{"formula": "Mg4NbPN6", "sg": "Cm", "xc": "RS-DDH", "calculated smallest direct gap [eV]": 4.039}
{"formula": "LaTeBr", "sg": "P4/nmm", "case": "in the unit cell of LaTeCl", "xc": "DFT (r2SCAN)", "calculated smallest direct gap [eV]": 0.639}
{"formula": "Ba2CaS3", "sg": "Immm", "case": "on the lattice of Ba2SrS3", "xc": "HSEsol", "calculated smallest direct gap [eV]": 3.234}
{"formula": "VCa3N3", "sg": "Cmcm", "xc": "DD-RSH-CAM", "calculated smallest direct gap [eV]": 2.452}
{"formula": "ZrRb2Br6", "sg": "Fm-3m", "xc": "hybrid DFT (HSE06)", "calculated smallest direct gap [eV]": 3.776}
{"formula": "YLiS2", "sg": "I-42d", "xc": "HISS", "calculated smallest direct gap [eV]": 4.596}
{"formula": "scheelite-type VLuO4", "sg": "I41/a", "case": "(110) biaxial strain, ε = -2.4%", "xc": "hybrid DFT (HSE06)", "calculated smallest direct gap [eV]": 4.032, "expt.": "unstrained VLuO4 (I41/amd): band gap 3.8 eV (single crystal)"}
{"formula": "NiScAs", "sg": "F-43m", "case": "(001) biaxial strain, ε = -0.5%", "xc": "hybrid DFT (HSE06)", "calculated smallest direct gap [eV]": 1.641}
{"formula": "Ga2In4P3As3", "sg": "P3m1", "case": "external pressure of 1 GPa", "xc": "evGW0@r²SCAN", "calculated smallest direct gap [eV]": 0.933}
{"formula": "RbKSb2S4", "sg": "C2", "case": "-0.8% biaxial strain in the (001) plane", "xc": "PBEsol+D3(BJ)+SOC", "calculated smallest direct gap [eV]": 1.602}
{"formula": "Zn2Pb3Se5", "sg": "R3m", "xc": "HISS+SOC", "calculated smallest direct gap [eV]": 1.246}
{"formula": "r-BS", "sg": "R-3m", "xc": "hybrid DFT (HSE06)", "calculated smallest direct gap [eV]": 4.305}